Calculated properties

According to r²SCAN+rVV10, triclinic C₁₀H₁₀Cl₂N₂ in P1̄, triclinic has a B_0 of 11 GPa.
According to r2SCAN, tetragonal Zr₂CuSb₃ in P4̄m2, tetragonal has an elastic stiffness constant C11 of 155 GPa, an elastic stiffness constant C12 of 70.2 GPa, an elastic stiffness constant C13 of 65.6 GPa, an elastic stiffness constant C33 of 166 GPa, an elastic stiffness constant C44 of 36.0 GPa and an elastic stiffness constant C66 of 88.9 GPa.
At the r²SCAN+rVV10 level, C24H26O6S2 in P-1 shows a H–O nearest-neighbor distance of 1.02 angstrom, a C–H nearest-neighbor distance of 1.08 angstrom, a C–O nearest-neighbor distance of 1.23 angstrom, a nearest-neighbour spacing d(C–C) of 1.39 angstrom and an O–S nearest-neighbor distance of 1.52 angstrom.
According to r2SCAN, cubic AuGaAl in F4̄3m, cubic has a ΔH_f of -0.4 eV atom⁻¹.
At the r2SCAN level, tetragonal Zr₂CuBi₃ in P4̄m2, tetragonal shows a B_0 of 85 GPa.
At the r2SCAN level, cubic ScAgAuGa in F4̄3m, cubic shows a plasma frequency ω_p of 5.09 eV, a root-mean-square Fermi velocity of 7.15 ×10⁵ m/s and a figure of merit ρ_0λ of 14.0 ×10⁻¹⁶ Ω m².
At the r2SCAN level, orthorhombic MgSeO₃ in Pnma, orthorhombic shows a mean Mg Bader volume of 4.9 Å3, a mean Se Bader volume of 11.9 Å3 and a mean O Bader volume of 13.4 Å3.
At the r²SCAN+rVV10 level, rhombohedral BaSr₂Zn₂Ge₂ in R3̄m, rhombohedral shows an interband ε_2 at 0.5 eV of 20, an interband ε_2 at 0.75 eV of 13, an interband ε_2 at 1 eV of 12, an interband ε_2 at 1.25 eV of 13, an interband ε_2 at 1.5 eV of 16 and an interband ε_2 at 2 eV of 16.
According to r2SCAN, TiNbMoZn in P4mm has a size of the Nb NMR quadrupolar coupling C_Q of 34.1 MHz, a highest nuclear quadrupole resonance frequency of niobium of 5.68 MHz, an electric field gradient V_zz at Mo of 3.91 ×10²¹ V/m², an asymmetry parameter η of the Mo EFG tensor of 0.00, a size of the Mo NMR quadrupolar coupling C_Q of 2.08 MHz and a highest nuclear quadrupole resonance frequency of molybdenum of 0.624 MHz.
At the r2SCAN level, tetragonal Hf₂CrPt₉ in P4/mmm, tetragonal shows a Hf–Pt nearest-neighbor distance of 2.78 angstrom, a Cr–Pt nearest-neighbor distance of 2.79 angstrom and a nearest-neighbour spacing d(Pt–Pt) of 2.79 angstrom.
At the r2SCAN level, tetragonal ordered LaIn₀.₈Al₀.₂ in P4/mmm, tetragonal shows a La 5d projected DOS at the Fermi level (states/eV per La atom) of 0.51, a La 4f projected DOS at the Fermi level (states/eV per La atom) of 0.052, an In 5s projected DOS at the Fermi level (states/eV per In atom) of 0.033, an In 5p projected DOS at the Fermi level (states/eV per In atom) of 0.19 and an Al 3p projected DOS at the Fermi level (states/eV per Al atom) of 0.15.
According to r2SCAN, TlCu3S2 in C2/m has an effective electron mass at 9° to the a* axis of 0.33 m_e, a conduction-band effective mass along b of 0.38 m_e and an electron m* at 9° relative to the c axis of 1.0 m_e.